DFT results

Q: What does Meep, on r²SCAN with the gap of HSE06 give for orthorhombic Li2InI3 (space group Cmcm, #63)?
A: The wire-grid extinction ratio at 193 nm is 12.3 dB and the wire-grid transmittance at 193 nm is 29 %.

Task: estimate the r²SCAN result for Ba(IO3)2 (space group Pa-3).
Answer: volume 23 Å³ per atom

Task: estimate the r²SCAN+rVV10 result for the triclinic Tb4CoFeAlCrO12 (112) surface (space group P-1, #2).
Answer: surface energy 1.8 J/m²

Task: estimate the phonons at Γ and the response to a field (r²SCAN) result for Zn2Ga3RhO8 (space group R-3m) (temperature: 300, bands: hse06, carriers: electrons, doping: 19).
Answer: static permittivity, as AMSET was given it 10.6 and polar phonon's effective energy 62 meV

Q: What does r²SCAN give for rhombohedral SrLa2Si2S2 (space group R-3m, #166) (spin-orbit: if heavy)?
A: The phonon-limited resistivity at 300 K along the best direction in r2SCAN, with any correction for spin-orbit coupling is 25.48 μΩ cm, the ratio of the highest to the lowest resistivity by direction in r2SCAN, with any correction for spin-orbit coupling is 790.31, the phonon-limited resistivity at 77 K by Ziman's formula in r2SCAN, with any correction for spin-orbit coupling is 4.39 μΩ cm, the rise of the phonon-limited resistivity with temperature at 300 K in r2SCAN, with any correction for spin-orbit coupling is 0.396 % per K, the Drude lifetime of the electrons at 300 K in r2SCAN, with any correction for spin-orbit coupling is 9.3 fs and the plasma energy in r2SCAN, with any correction for spin-orbit coupling is 3.71 eV.

Task: estimate the DD-RSH-CAM result for CaO2 (space group Pa-3).
Answer: computed band gap 8.4 eV

Q: What does r²SCAN give for tetragonal Pd8SiS (space group P-4, #81)?
A: The mean ε2 of the transitions between bands from 800 to 2500 nm is 47.7, the mean absorption of a small sphere in water from 700 to 1350 nm is 4.6 μm² per μm³ and the mean absorption of a small sphere in water from 400 to 700 nm is 20.5 μm² per μm³.

Task: estimate the r²SCAN result for the cubic LiMg2Ag (310) surface (space group Fm-3m, #225).
Answer: work function 3.4 eV

Q: What does r²SCAN+rVV10 give for rhombohedral Y4NiRh3BiTe3 (space group R3m, #160)?
A: The volume is 23 Å³ per atom.

Q: What does r²SCAN+rVV10 give for tetragonal ordered BeTe0.75S0.25 (space group I-42m, #121)?
A: The formation energy is -0.6 eV per atom.

Task: estimate the HSE result for tetragonal ScNbO4 (space group I4_1/a, #88).
Answer: formation energy -3.2 eV per atom

Task: estimate the r²SCAN result for orthorhombic V2O3 (space group Pbcn, #60).
Answer: largest atomic moment 1.54 μB, magnetisation 0.96 T, size of the spin polarisation at Fermi level 100 % and lead of parallel spins over the best other order 10 meV per magnetic atom
When V2O3 (monoclinic, C2/c) is measured, the ordered moment is 1.2 μB (for V, neutron diffraction).